Simulation summary

A Zn atom (neighbours O at 1.89, 1.95 and 2.04 Å; H at 1.74 Å; nearest metal Ga at 3.02 Å; 1.74 Å from the defect) at an O vacancy holding one H (charge -1; as H on metal; the missing O was bonded to 1 In and 2 Zn; nearest metals Zn at 1.9 Å, In at 2.2 Å, Zn at 2.4 Å, Ga at 3.0 Å and Zn at 3.5 Å) in InGaZnO4 with an amorphous structure was studied in r2SCAN meta-GGA (remark: not checked against measurements; a learned potential made the glass; metals trap two of the electrons, and in HSE06 such forms are almost never as stable as charge +1; without the cell's charged background, about 0.2 eV higher per unit of positive charge; with the core hole its sign may differ), where its initial-state Zn 1s binding-energy shift (relative to its element's mean in the defect-free film) equals 0.49 eV and its initial-state Zn 1s binding-energy shift (relative to the same atom without the defect) equals 0.90 eV.